At the LAK on r2SCAN geometries level, a Ga atom (bonded to 5 O; to 4 O without the defect; 3.81 Å from the defect) at interstitial H (charge -1; as H on metal; nearest metals Ga at 1.6 Å, Zn at 1.8 Å, Ga at 2.8 Å, Ga at 2.9 Å and Ga at 3.0 Å) in amorphous In-Ga-Zn-O (In:Ga:Zn = 1:4:1) (remark: such values missed their lab check; a learned potential made the glass; usually not the lowest form at this charge) shows a C_Q(⁷¹Ga) of -20.8 MHz.
According to r²SCAN, a Ga atom (bonded to 4 O; 3.40 Å from the defect) at an O vacancy holding one H (charge -1; as H on metal; the missing O was bonded to 2 In, 1 Ga and 1 Zn; nearest metals In at 1.7 Å, Ga at 1.8 Å, Zn at 2.3 Å, In at 2.5 Å and Zn at 3.8 Å) in amorphous In-Ga-Zn oxide (In:Ga:Zn = 4:1:1) (remark: such values missed their lab check; a learned potential made the glass; metals trap two of the electrons, and in HSE06 such forms are almost never as stable as charge +1) has a C_Q(⁷¹Ga) of 19.1 MHz and an asymmetry ηQ of the quadrupole coupling tensor of 0.67.